Simulation summary

| crystal | case | functional | remark | initial-state indium 1s core-electron binding energy minus its mean value in the film without defects [eV] | initial-state indium 1s core-electron binding energy minus that of the same atom without the defect [eV] |
|---|---|---|---|---|---|
| amorphous InGaZnO4 of low density (4.75 g/cm³) | In atom (bonded to 5 O; to 6 O without the defect; 2.52 Å from the defect) at an O vacancy (charge 0; the missing O was bonded to 3 In and 1 Ga; nearest metals In at 2.0 Å, Ga at 2.0 Å, In at 2.2 Å, In at 2.5 Å and Zn at 3.5 Å) | r2SCAN meta-GGA | not checked against measurements; a learned potential made the glass; with the core hole its sign may differ | 0.03 | 0.23 |